Simulation summary

Formula  Case  Theory  Remark  Result
(101) face of α-cristobalite (SiO2) bearing 4.9 single silanols (≡Si–OH) per square nanometre  reaction O-SiH3* + NH2 → O-SiH2* + NH3 (hydrogen abstraction by a radical; following O-H* + SiH3(NiPr2) → O-SiH3* + HNiPr2; the grafted Si is bonded to one O of the surface), 1.63 nm² surface cell  HSE06-D3(BJ)//r2SCAN+rVV10 with a CCSD(T) cluster correction  not checked against measurements  energy of the separated products relative to the separated reactants -0.68 eV; reaction energy ΔE_r before product desorption, referenced to the separated reactants -1.24 eV; ΔE_des (gaseous product) 0.56 eV
bare Mo(110)  reaction MoO2Cl2 → MoO2Cl* + Cl* at a full inhibitor layer of trimethoxy(propyl)silane (bound by Si(nPr)(OMe)3 → SiC5H13O2* + CH2O* + ½ H2; 2.0 per nm²), 1.54 nm² cell  optB88-vdW//r2SCAN+rVV10  not checked against measurements; the inhibitors move aside, over an unknown barrier  reaction energy from the separated reactants to the adsorbed products -2.36 eV
*CH2CHCHO + *O → *CHCHCHO + *OH on Cu(111)  -  r2SCAN+rVV10//rev-vdW-DF2  not checked against measurements  reaction energy relative to isolated adsorbed species, without coadsorbate interactions 0.03 eV
reaction H2* + Cl* → HCl* + H* on Rh(111) precovered with 6.0 I per nm²  1.01 nm² surface supercell  rev-vdW-DF2  not checked against measurements  reaction energy relative to isolated adsorbed species, without coadsorbate interactions 0.30 eV
Re(0001) with 1.0 O per nm² on its terrace  etch step *ReO + *O → ReO2(g) (the Re is an adatom, and takes O from the terrace), 1.05 nm² cell  rev-vdW-DF2//r2SCAN+rVV10  not checked against measurements  ΔE to the adsorbed final state, prior to desorption 0.31 eV; reaction energy to the adsorbed product in its most stable configuration found -0.20 eV
splitting of Ru(CH3)(CO)2* into co-products Ru(CO)2* and CH3* on the (0001) face of ruthenium  -  RPBE//rev-vdW-DF2  this method puts whole depositions too far uphill  reaction energy relative to isolated adsorbed species, without coadsorbate interactions -0.10 eV
reaction CO* → C* + O* on Al-terminated γ-TiAl(110)  -  RPBE//rev-vdW-DF2  not checked against measurements  reaction energy relative to isolated adsorbed species, without coadsorbate interactions -1.67 eV
Si(100)-(2×1) surface with every surface dimer terminated by one Cl per atom  etch step (*Ge)SiCl3 + *Ge-Cl → *Ge-*Ge + SiCl4(g) (SiCl4 leaving, with a neighbour's Cl; once the site has reacted with 2 Cl2; Ge in place of three of the site's Si neighbours), surface unit cell of 1.18 nm²  HSE06-D3(BJ)//r2SCAN+rVV10  not checked against measurements; includes the strain of a crowded layer  ΔE_r to the separated products at the best site found -1.16 eV
trigonally bonded (sp²) a-BN  reaction B-N + HF → B-F + H-N of one molecule with one B-N bond, for one 1.46 Å B–N bond chosen for its low-energy transition state, attacked B coordinated by 3 N, leaving N by 3 B, B–N–B angles 95° and 139° to that bond  r2SCAN+rVV10  this method missed its lab check on reaction energies; the glass is a bond-switching model; other bonds change too  energy of reaction from the separated gas molecule and glass, negative when energetically favored -2.33 eV
the reaction cyclo[CH(SiH)CHCHCHCH]* → (Cp)* + SiH* on Si-terminated MnP-type RhSi(011) (axes b < a < c)  -  r2SCAN+rVV10//rev-vdW-DF2  not checked against measurements  reaction energy relative to isolated adsorbed species, without coadsorbate interactions 0.56 eV
decomposition of adsorbed cyclo[CH2CH2CH2CHCHCH] to adsorbed 1,3-cyclohexadiene and adsorbed H on Ir(111)  chd: 1,3-cyclohexadiene  optB88-vdW//rev-vdW-DF2  not checked against measurements  reaction energy relative to isolated adsorbed species, without coadsorbate interactions -0.21 eV
otherwise hydrogen-terminated Si(001) 2x1 surface  reaction I* + H* → HI(g) (recombinative desorption) at neighbouring atoms of two dimers in one row (Ge-I and Ge-H), surface cell area 2.36 nm²  RPBE//r2SCAN+rVV10  not checked against measurements  E_rxn to fully separated products 2.14 eV
a-Al2O3 (7.2 OH/nm²)  reaction MoOF4 → MoOF3* + F* at a full inhibitor layer of (dimethylamino)trimethylsilane (bound by SiMe3(NMe2) + H* → SiC3H9* + C2H7N; 2.7 per nm²), less one molecule per cell,, 1.11 nm² surface unit cell  r2SCAN+rVV10  not checked against measurements; one patch of a glass that a learned potential made; the slab has a lower form  reaction energy from the separated reactants to the adsorbed products -1.09 eV
splitting of chemisorbed CH2C into adsorbed CHC and a hydrogen adatom on Si-terminated C54-type TiSi2(111)  -  optB88-vdW//rev-vdW-DF2  not checked against measurements  reaction energy relative to isolated adsorbed species, without coadsorbate interactions 0.37 eV
hydrogenated amorphous silicon carbon nitride (SiCN:H) with 39 at.% H (model composition Si36N22C28H54)  reaction Si-H + NH3 → Si-NH2 + H2 of one molecule with one Si-H bond, cleavage of one typical 1.47 Å bond between the attacked Si (bonded to 1 H, 3 N) and H (bonded to 1 Si)  PBE0-D3(BJ) on r2SCAN+rVV10 geometries  the same calculation in r2SCAN+rVV10 missed its lab check on reaction energies; the glass is a bond-switching model  energy of reaction (referenced to the free gas and pristine glass, with the byproduct desorbed to the gas phase, negative when favorable) -0.29 eV
W(C2H5)F4* dissociation to W(C2H5)F3* + F* at the (110) surface of tungsten  -  RPBE//rev-vdW-DF2  this method puts whole depositions too far uphill  reaction energy relative to isolated adsorbed species, without coadsorbate interactions -0.52 eV